First-principles data

According to PBEsol, the (100) surface plane of HfNb5C4 (C2/m) (13.2 Å film) has a density of states within about 0.2 eV of the Fermi level of 0.581 states/eV per atom.
At the PBEsol level, a thin film exposing the (110) face of TmTl (about 11 Å thick) shows a density of states within about 0.2 eV of the Fermi level of 4.975 states/eV per atom, a spin polarisation near the Fermi level of -86.21 % and a largest spin moment on one atom of 1.250 μB.
According to r²SCAN, the (001) surface plane of Ti5NbAl6 (Immm) (17.8 Å film) has a density of states within about 0.2 eV of the Fermi level of 0.735 states/eV per atom.
At the r²SCAN level, the (10-10) surface plane of BaAu5 (P6/mmm) (12.0 Å film) (remark: doubtful) shows a density of states within about 0.2 eV of the Fermi level of 0.373 states/eV per atom.
At the HSE12 level, the (101) surface plane of Cr2Co (I4/mmm) (9.4 Å film) shows a density of states within about 0.2 eV of the Fermi level of 0.483 states/eV per atom.
At the HSE06 level, the (110) surface plane of Cs2TlMnCl6 (Fm-3m) (11.2 Å film) shows a density of states within about 0.2 eV of the Fermi level of 0.101 states/eV per atom, a spin polarisation near the Fermi level of 100 % and a largest spin moment on one atom of 4.402 μB.
According to PBEsol, the (100) surface plane of Nb2MnSi2 (P4/mbm) (12.6 Å film) (remark: not the ground state) has a density of states within about 0.2 eV of the Fermi level of 0.728 states/eV per atom, a spin polarisation near the Fermi level of 10.23 % and a largest spin moment on one atom of 2.409 μB.
According to r2SCAN+D3(BJ)+SOC, the (100) surface plane of CeCu2Si2 (I4/mmm) (8.1 Å film) has a density of states within about 0.2 eV of the Fermi level of 1.678 states/eV per atom.
According to mBEEF, the (110) surface plane of Ni4Si (I4/m) (7.7 Å film) has a density of states within about 0.2 eV of the Fermi level of 1.171 states/eV per atom.
According to r²SCAN, the (100) surface plane of Ni2AuIn (I-4m2) (3.8 Å film) has a density of states within about 0.2 eV of the Fermi level of 1.034 states/eV per atom, a spin polarisation near the Fermi level of -76.08 % and a largest spin moment on one atom of 0.640 μB.
According to LDA, the (001) surface plane of Ti3Nb2C4 (C2/m) (6.5 Å film) has a density of states within about 0.2 eV of the Fermi level of 0.803 states/eV per atom.
According to PBEsol, a (110) film of Ca3Mg2Al (about 11 Å thick, with La for the outermost Ca) has a density of states within about 0.2 eV of the Fermi level of 0.956 states/eV per atom.
At the PBEsol level, the (100) surface plane of Ca2Sc2Sb2P (I4/mmm) (7.2 Å film) shows a density of states within about 0.2 eV of the Fermi level of 0.736 states/eV per atom.
According to HSE06, a thin film exposing the (001) face of IrRh2 (about 11 Å thick, with Cu for the outermost Ir) has a density of states within about 0.2 eV of the Fermi level of 0.897 states/eV per atom.
According to r²SCAN, the (11-20) surface plane of Y2CuAl3 (P3m1) (6.6 Å film) has a density of states within about 0.2 eV of the Fermi level of 0.689 states/eV per atom.
At the HSE06 level, Co2Ag (P-3m1) shows a density of states within about 0.2 eV of the Fermi level of 0.205 states/eV per atom, a spin polarisation near the Fermi level of 5.52 % and a largest spin moment on one atom of 2.229 μB.
At the r2SCAN+rVV10 level, a sheet of WMo2O8 (P-3m1) (1 layer) shows a density of states within about 0.2 eV of the Fermi level of 0.248 states/eV per atom.
At the LDA level, Ag5Se (P-62m) shows a density of states within about 0.2 eV of the Fermi level of 0.146 states/eV per atom.
According to HSE06, the (10-10) surface plane of PtAs (P63/mmc) (10.1 Å film) (remark: doubtful) has a density of states within about 0.2 eV of the Fermi level of 0.461 states/eV per atom.
According to LDA, Pt5Ag (P4/mmm) has a density of states within about 0.2 eV of the Fermi level of 1.460 states/eV per atom.
According to r²SCAN, the (100) surface plane of Sc5Co (C2/m) (20.3 Å film) has a density of states within about 0.2 eV of the Fermi level of 1.253 states/eV per atom.
At the r2SCAN+SOC level, the (0001) surface plane of Sc4HfAl2 (R-3m) (21.8 Å film) shows a density of states within about 0.2 eV of the Fermi level of 1.079 states/eV per atom.
According to r²SCAN, the (11-20) surface plane of Fe3Co2Ni2 (R3m) (6.2 Å film) has a density of states within about 0.2 eV of the Fermi level of 0.743 states/eV per atom, a spin polarisation near the Fermi level of -60.83 % and a largest spin moment on one atom of 3.233 μB.
According to MVS, the (110) surface plane of ordered PdIn0.5Ga0.5 (P4/mmm) (6.5 Å film) (remark: doubtful) has a density of states within about 0.2 eV of the Fermi level of 0.587 states/eV per atom.